Computed values

Crystal, Space group, System, Method, Remark, Formation energy [eV/atom]
ZrHfSi2, "Pmn21, no. 31", -, PET-MAD-S 1.6 (machine-learned potential), -, -0.93
Ir4GaSn2Pb, "P-6m2, no. 187", 1/1 superlattice, HSE06, doubtful: it includes the strain energy of another functional's geometry, -0.19
Ba2HFI2, "P-4m2, no. 115", 1/1 superlattice, LDA, -, -2.53
In2Ga2P2AsSb, "P-4, no. 81", 2/2 superlattice, SevenNet-0 (machine-learned potential), -, -0.23
Cs2SnGeI6, R3m, 2 + 2 superlattice, PET-OMat-S (machine-learned potential), -, -1.02
Rh2Cu3Ni3, "Pmmm, no. 47", 1/1 superlattice, r²SCAN, doubtful: it includes the strain energy of another functional's geometry, 0.07
A15 V3Pd, "Pm-3n, no. 223", -, PBEsol, -, -0.16
Cs3RbK2BiAs, "P3m1, no. 156", 1/1 superlattice, OFR2, doubtful: it includes the strain energy of another functional's geometry, -0.39
HfZr6In, P-6m2, -, HSE06, doubtful: it includes the strain energy of another functional's geometry, -0.10
TiBrClI2, "Cmmm, no. 65", 1/1 superlattice, PET-OMat-S+D3(BJ) (machine-learned potential), -, -1.30
TaPd5, C2/m, -, HSE06, -, -0.52
VPdPt, "Pmmm, no. 47", 1/1 superlattice, PET-MAD-S 1.6 (machine-learned potential), -, -0.44